Crystal  Symmetry  Case  Functional  Remark  Ionization potential [eV]
ordered Ga0.75Al0.25As(11-20) slab  P3m1, trigonal  slab thickness = 4.0 Å  PBE0@PBE  -  6.36
SiP  -  Al substituting for Si in a sheet, 1 in 32  HSEsol  doubtful  6.37
SrCuSF(100) slab  P4/nmm, tetragonal  slab thickness = 13.6 Å  r2SCAN+D4  -  3.70
Sn4GeS5Se5  -  neutral Se-on-S antisite (site 4 of 5) in a sheet, 30-atom cell  DFT (PBEsol)  doubtful  6.16
antiferroelectric KCN(001) slab  -  slab thickness = 15.8 Å  r2SCAN+rVV10  -  6.69
Lu2CCl2  R-3m  sheet, 2 layers  rev-vdW-DF2  -  5.85
ordered CdS0.5Te0.5(010) slab  Pmc21, orthorhombic  slab thickness = 22.5 Å  MS1  -  5.27
Cs2SrSn2Se4  C2/m  (010) surface, 4.2 Å film  HSE06 hybrid DFT  doubtful: the cells may differ in a second way, such as a distortion that only some of them made, so their differences needn't come from the stated change  4.60
K3VO4(100) slab  I-42m, tetragonal  slab thickness = 5.6 Å  BLYP  -  3.14
ordered Ga0.2Al0.8P0.8As0.2(010) slab  Cm, monoclinic  slab thickness = 3.9 Å  PBEsol+D3  -  5.90
ordered HfPtS1.5Se2.5  -  Te_{S} center (site 1 of 3) in a sheet, site fraction 1/9  HSE06 hybrid DFT  -  6.11
BiSb3S3Te3  Pm, monoclinic  2D form, 2L  HSE06+D3  doubtful  5.14
LuCoH3(100) slab  Cmcm, orthorhombic  slab thickness = 7.1 Å  r2SCAN+rVV10  -  3.42
Cs2PoI6(111) slab  Fm-3m, cubic  slab thickness = 6.8 Å  HSE06 hybrid DFT  -  6.57
Sb2OSSe  C2/m  sheet, 1 layer  rVV10  -  5.31
In2SeS  Pmn21  (110) surface, 7.6 Å film  r2SCAN meta-GGA  -  5.80
Pd2NiF8  C2/m  (100) surface, 8.9 Å film  HSE06 hybrid DFT  not the ground state  7.78
LaPdP(11-20) slab  P63/mmc, hexagonal  slab thickness = 8.5 Å  DFT (PBEsol)  -  3.30
RbIn4I5  -  (100)-oriented film, approx. thickness: 11 Å, orientation: {310} (parent cubic basis), substitution: Au for outermost In  DFT-LDA  -  5.06
ordered InAs0.2Sb0.8(100) slab  I-4, tetragonal  slab thickness = 10.2 Å  WC  doubtful: the cells may differ in a second way, such as a distortion that only some of them made, so their differences needn't come from the stated change  4.66
C3NH5Br  P-1, triclinic  2D form, 1L  HLE17  -  8.21
ordered CdS0.4Se0.6(100) slab  I-4m2, tetragonal  slab thickness = 8.5 Å  HSEsol  -  6.37
CoPSe(100) slab  Pca21, orthorhombic  slab thickness = 11.0 Å  DFT-LDA  -  5.28
Al2PAs  P-6m2  (11-20) surface, 9.1 Å film  DFT-LDA  -  5.27